First-principles data

Task: estimate the harmonic transition-state theory on RPBE//rev-vdW-DF2 result for the reaction Mo((CH3)3CN)2(N(CH3)2)2* → Mo(CH3C(CH2)(CH3)N)((CH3)3CN)(N(CH3)2)2* + H* on Mo(110) precovered with 4.6 NH per nm² (1.75 nm² surface supercell) (remark: may be too fast, as any rise to the separated fragments isn't counted; the reactant is unbound in this method, so this means little).
Answer: base-10 logarithm of the forward reaction rate constant in s⁻¹ at 200 °C 4.9, base-10 logarithm of the forward reaction rate constant in s⁻¹ at 300 °C 6.3 and base-10 logarithm of the forward reaction rate constant in s⁻¹ at 400 °C 7.3